Simulation summary

β-gallium sesquioxide (C2/m), Y_Ga, Ga_oct site, q = 0 by HSE06 (partly with r2SCAN force constants) + T-matrix (remark: not checked against measurements) => minimum resonant phonon-scattering frequency, sharp or broad, from the phase shifts δ(ω) 2.7 THz